Calculations on Tl2(BF4)F (space group I-42m) with HSE06 yield a calculated band gap Eg of 2.87 eV.
With PBE, we obtain for KCuPo (space group P6₃/mmc, no. 194) a calculated band gap Eg of 0.00 eV.
With r2SCAN, we obtain for MgIn (space group Pmma) (no spin) a calculated band gap Eg of 0.00 eV.
With HSE06, we obtain for Mg2HgSb2 (space group P3m1) a calculated band gap Eg of 0.00 eV.